{"formula": "Al5As4Sb", "sg": "I-4m2", "xc": "DFT (PBEsol)", "calculated smallest direct gap [eV]": 1.112}
{"formula": "Sr2NBr", "sg": "R-3m", "case": "on the lattice of Ba2NBr", "xc": "HSE06@PBE", "calculated smallest direct gap [eV]": 2.426}